At the r²SCAN+rVV10 level, the tetragonal (P42/nmc) phase of Hf₀.₅Zr₀.₅O₂ with cation-site Al on 3.12% of cation sites and anion-site H on 1.56% of anion sites (relaxed lattice parameters and positions (zero stress), one Zr₁₆Hf₁₅AlO₆₃H SQS, no configurational averaging) shows an average QTAIM atomic charge of Al of 2.58 e, an average QTAIM atomic charge of Hf of 2.73 e, an average QTAIM atomic charge of Zr of 2.69 e, an average QTAIM atomic charge of O of -1.37 e and an average QTAIM atomic charge of H of -0.62 e.